DFT results

1. Pd₆Sr₂PTe (Pmmn, orthorhombic): r2SCAN meta-GGA (ρλ)_max (worst transport axis) 63.4 ×10⁻¹⁶ Ω m²
2. MnSrNa₂Br₈ (P2/m, monoclinic): HSE06 hybrid DFT max. abs. magnetic moment per Mn atom (within atomic spheres) 3.64 μB, max. abs. magnetic moment per Br atom (within atomic spheres) 0.11 μB
3. Pb₂K₂TeS₂ (C2/m, monoclinic): HSE06 hybrid DFT calculated Eg 1.46 eV
4. LiTlZn2Br6 (C2/c): r2SCAN+rVV10 calculated Eg 3.50 eV
5. Ba2Pd4Al3 (Cmce): r2SCAN meta-GGA average Bader volume of Ba 24.1 Å3, average Bader volume of Pd 25.8 Å3, average Bader volume of Al 12.2 Å3
6. NiMnZr (Imma, orthorhombic): r2SCAN meta-GGA average Bader volume of Zr 15.2 Å3, average Bader volume of Mn 14.6 Å3, average Bader volume of Ni 15.9 Å3
7. NiZnMg₁₄O₁₆ (Pmmm, orthorhombic): r2SCAN+U shifted to the HSE06 gap energy at which direct absorption first reaches 1 per micrometre 5.20 eV, calculated offset of the absorption onset above the band gap 0.08 eV, energy at which direct absorption first reaches 10 per micrometre 5.67 eV, α_dir(589 nm) 0.00 per μm, theoretical maximum power conversion efficiency of a 0.5 μm thick solar cell from direct absorption 0.0 %
8. In₄Pt₃RhBa₂ (P4̄m2, tetragonal): r2SCAN meta-GGA average Bader volume of Ba 25.9 Å3, average Bader volume of Rh 23.1 Å3, average Bader volume of Pt 28.5 Å3, average Bader volume of In 20.4 Å3
9. Ni₄Mg₅Y₉ (P4/mmm, tetragonal): r2SCAN meta-GGA second-order elastic constant C11 70.6 GPa, second-order elastic constant C12 43.7 GPa, second-order elastic constant C13 43.1 GPa, second-order elastic constant C33 86.0 GPa, second-order elastic constant C44 33.4 GPa, second-order elastic constant C66 23.2 GPa
10. Ga₂HgCaBr₈ (R3̄, rhombohedral): HSE06 hybrid DFT calculated smallest direct band-gap energy Eg,dir 2.99 eV, calculated electronic band gap Eg with SOC included 2.89 eV, calculated min. direct gap (incl. SOC) 3.01 eV
11. C₁₂H₁₄CoLiN₁₀O₂ (C2/c, monoclinic): r2SCAN+rVV10 shear modulus μ 6.5 GPa, Young's modulus E 17.4 GPa, ν 0.34, density ρ 1.46 g/cc, K 13.5 GPa, elastic anisotropy (universal index) 5.5
12. Zn₂Ni₃Ti (P4/mmm, tetragonal): r2SCAN meta-GGA Im ε_inter at ħω = 0.5 eV 58, Im ε_inter at ħω = 0.75 eV 56, Im ε_inter at ħω = 1 eV 38, Im ε_inter at ħω = 1.25 eV 29, Im ε_inter at ħω = 1.5 eV 25, Im ε_inter at ħω = 2 eV 17
13. Rh₅Ti₆Ge (Immm, orthorhombic): r2SCAN meta-GGA shortest Ti–Rh bond length 2.68 Å, shortest Ti–Ge bond length 2.75 Å
14. Sr4CaAg (P4/mmm): r2SCAN meta-GGA shear modulus μ 6.2 GPa, Young's modulus E 16.4 GPa, ν 0.33, density ρ 3.10 g/cc, K 16.1 GPa, elastic anisotropy (universal index) 3.9
15. Sn₃InRh₄Sr₂ (P4̄m2, tetragonal): r2SCAN meta-GGA mean net atomic charge of Sr from Bader analysis 1.42 e, mean net atomic charge of Rh from Bader analysis -0.96 e, mean net atomic charge of In from Bader analysis 0.35 e, mean net atomic charge of Sn from Bader analysis 0.21 e
16. C10H6Cd2O10 (C2/c): r2SCAN+rVV10 formation energy per atom -0.83 eV/atom